Simulation summary

* diamond cubic silicon, pair made of a substitutional Pt dopant and a Li interstitial defect, charge 0, spin 1/2, about C1 symmetry, nucleus: Pt with 4 Si at 2.34 to 2.36 Å and 1 Li at 2.50 Å, part of the defect and with the most spin: DFT-HSE06 (remark: transition-metal guests' couplings missed their lab check; the ground state is unsure; much of the isotropic part may be the PAW potential's error; the orbital term is left out, and may be large) isotropic ¹⁹⁵Pt hyperfine coupling a -334 MHz